Computed values

Crystal; Space group; Case; Method; Remark; Result
amorphous Al2O3 with 7.2 OH/nm²; -; "reaction O-[C2H6ClSi]* + MoO2Cl2 → O-MoO2Cl* + [C2H6ClSi]Cl at a full inhibitor layer of dichlorodimethylsilane (bound by SiMe2Cl2 + H* → SiC2H6Cl* + HCl; 3.6 per nm²), 1.11 nm² cell, gas at 10 Pa"; transition-state theory on r2SCAN+rVV10; "not checked against measurements; one patch of a glass that a learned potential made; the slab has a lower form; with estimated vibrations"; "Arrhenius activation energy of the reaction from the adsorbed state at 400 °C 2.03 eV; log10(A / s⁻¹) for the reaction from the adsorbed state at 400 °C 12.4; log k (base 10, k in s⁻¹) for the surface reaction from the adsorbed state at 400 °C -2.8; base-10 logarithm of the reverse rate coefficient in s⁻¹ at 400 °C 8.5; log10 of the reactive sticking probability at 400 °C -17.0"
product complex (PC) for the ligand exchange NbF5(g) + SiH2Cl2(g) → NbClF4(g) + SiH2ClF(g); -; singlet; ωB97X-D3(BJ); -; "Si–F separation for the bond created by the reaction 1.65 Å; Mayer bond index of the Si-F bond that the reaction creates 0.86"
4H-SiC; -; interstitial Mg atom, in the growth that favours it most, with chemical potentials relative to the elements of -0.01 eV for Mg; r2SCAN with HSE06 band edges; "a lower state may be missing; not checked against measurements"; "formation energy in the +2 charge state with the Fermi level at the valence band maximum 2.03 eV; ΔHf (EF = E_VBM + Eg/2) 5.17 eV"
Si0.5Ge0.5(100) surface with OH on the Si atom and H on the Ge atom of every dimer, on alternating sides of the dimer row; -; etch step (*Ge)(*GeH)(*Si)Si(OH) + HCl(g) → (*Ge)(*GeH)(*Si)SiCl + H2O(g) (HCl replacing OH), at the Si that starts bonded to O at 1.66, Si at 2.36, Ge at 2.40 and Ge at 2.47 Å, whose 1.66 Å bond breaks, 1.22 nm² cell; r2SCAN+rVV10; "its k-points omit Γ, so the gap may be too wide; one random arrangement of the alloy"; "slab HOMO energy vs. vacuum before the reaction step -4.73 eV; lowest unoccupied level of the slab relative to the vacuum level before reaction -3.24 eV; position of the slab's highest occupied electronic level after the step and loss of any gaseous product (vacuum level set to zero) -4.92 eV"
HfO2(-111) (monoclinic, hydroxylated, terminal OH 2.3/nm², bridging OH 2.3/nm²); -; reaction O-H* + Hf(NMe2)4 → O-Hf(NMe2)3* + HNMe2 (Hf(NMe2)4 = tetrakis(dimethylamido)hafnium), 1.31 nm² cell; ωB97M-V//r2SCAN+rVV10; r2SCAN+rVV10 missed its lab check on barriers; "ETS − EIS, with the adsorbed state as initial state (IS) 0.30 eV; ΔETS (vs. separated reactants) -3.04 eV"
NiAl; Pm-3m; free-standing 1.07 nm thick (111) film, 13 atomic layers, both faces Al-terminated, with 7.1 N atoms/nm² adsorbed in an ordered layer on the top face; RPBE on rescaled r2SCAN geometries; not checked against measurements; E_ads per N atom (vs. ½ N2, negative = exothermic, ZPE excluded) 0.22 eV
the gas-phase dissociative ionization e⁻ + TiClI → TiI + Cl⁺ + 2 e⁻; -; -; B2GP-PLYP-D3(BJ)//ωB97X-D3(BJ); not checked against measurements; reaction threshold energy from thermochemistry at 0 K 17.94 eV
amorphous In-Zn-O with In:Zn = 1:5; -; O atom (bonded to 4 Zn at 1.91 to 2.06 Å), defect-free, quenched sample 2; r2SCAN meta-GGA; "such values missed their lab check; a learned potential made the glass"; "¹⁷O quadrupolar coupling constant C_Q -2.01 MHz; quadrupole asymmetry parameter η 0.84"